Computed values

Task: estimate the ωB97X-D3(BJ) result for gaseous AlCl2(hmds)⁻ (doublet, anion of: (bis(trimethylsilyl)amido)dichloroaluminium).
Answer: zero-point energy 6.352 eV

Task: estimate the ωB97X-D3(BJ) result for gaseous NbPhCl4 (name: tetrachloro(phenyl)niobium).
Answer: zero-point energy 2.629 eV

Task: estimate the ωB97X-D3(BJ) result for gaseous Hf(NHtBu)(OMe)3⁻ (doublet, anion of: (tert-butylamido)trimethoxohafnium) (remark: the ion is at best metastable).
Answer: zero-point energy 7.090 eV

Q: What does ωB97X-D3(BJ) give for gaseous Zr(tBu)(OMe)3⁻ (doublet, anion of: (tert-butyl)trimethoxozirconium) (remark: the ion is at best metastable)?
A: The zero-point energy is 6.574 eV.

Task: estimate the ωB97X-D3(BJ) result for gaseous La(vinyl)3⁺ (doublet, rearranged, cation of: trivinyllanthanum).
Answer: zero-point energy 3.451 eV

Q: What does ωB97X-D3(BJ) give for gaseous S(OiPr)2⁻ (doublet, anion of: diisopropoxosulfur)?
A: The zero-point energy is 5.307 eV.

Task: estimate the ωB97X-D3(BJ) result for gaseous BPhCl2⁺ (doublet, cation of: dichloro(phenyl)borane).
Answer: zero-point energy 2.599 eV

Q: What does ωB97X-D3(BJ) give for gaseous CrO2H(NMe2)⁺ (doublet, rearranged, cation of: (dimethylamido)hydridodioxochromium)?
A: The zero-point energy is 2.664 eV.